DFT results

Crystal & System & Functional & Remark & Result \\
\hline
CCHCHCCHCHC adsorbed on the Rh(211) surface & - & rev-vdW-DF2 & - & net Bader charge of the adsorbate -0.91 e; ΔΦ upon adsorption (1 adsorbate per 1.07 nm²) -0.64 eV; wavenumber of the stiffest harmonic adsorbate mode 3020 1/cm \\
MoH2(EtCp) adsorbed on Mo(110) & - & rev-vdW-DF2 & - & net Bader charge of the adsorbate -0.58 e; ΔΦ upon adsorption (1 adsorbate per 1.12 nm²) -0.68 eV; wavenumber of the stiffest harmonic adsorbate mode 3151 1/cm \\
O(ads) on Ir(111) predosed with O to 7.8 atoms per nm² & cell cross-section 1.03 nm^2 & rev-vdW-DF2 & - & net Bader charge of the adsorbate -0.72 e; ΔΦ (after minus before adsorption) 0.07 eV; wavenumber of the stiffest harmonic adsorbate mode 502 1/cm \\
EtNH2 adsorbed on fluorinated α-Al2O3(0001), with 15.3 bridging F per nm² & molecular adsorption, coverage 0.73 nm⁻² & r2SCAN+rVV10 & - & net Bader charge of the adsorbate 0.03 e; vacuum level shift ΔE_vac due to adsorption -0.38 eV \\
adsorption system of C2H6 on hydroxylated TiO2(001) (anatase), 4.7 terminal OH nm^-2 & molecular adsorption, coverage 0.78 nm⁻² & r2SCAN+rVV10 & the real surface's reconstruction is left out & net Bader charge of the adsorbate 0.01 e; vacuum level shift ΔE_vac due to adsorption -0.10 eV \\
MeOH adsorbed on Si(100)-(2×1), with one OH and one H on each dimer, and every OH on the same side of the row & molecular adsorption, coverage 0.85 nm⁻² & r2SCAN+rVV10 & - & net Bader charge of the adsorbate 0.01 e; vacuum level shift ΔE_vac due to adsorption 0.15 eV \\
tBuCOOH adsorbed on Ru(0001), with a full layer of H in fcc hollows & molecular adsorption, coverage 0.99 nm⁻² & r2SCAN+rVV10 & - & net Bader charge of the adsorbate -0.03 e; change in surface work function due to the adsorbate -0.38 eV \\
Ti(CH3CH(CH2)CH3)(CH3)Cl2 adsorbed on Al-terminated Al3Ti(110) & - & rev-vdW-DF2 & - & net Bader charge of the adsorbate -1.76 e; ΔΦ upon adsorption (1 adsorbate per 1.4 nm²) -0.14 eV; wavenumber of the stiffest harmonic adsorbate mode 3001 1/cm \\